DFT results

Cr₂(CN₂)₃ (C2/m, #12) was studied in DFT-PBE, where its magnetic moment equals 0.00 μB per atom. ludlockite PbFe₄As₁₀O₂₂ was studied in r2SCAN+U+rVV10, where its magnetic moment equals 0.00 μB per atom. CoAlO₃ (R3c, #161) was studied in r2SCAN+U, where its magnetic moment equals 0.00 μB per atom. Within r2SCAN+rVV10, NaBiF₆ (R3̄, #148) is found to have a magnetic moment of 0.00 μB per atom.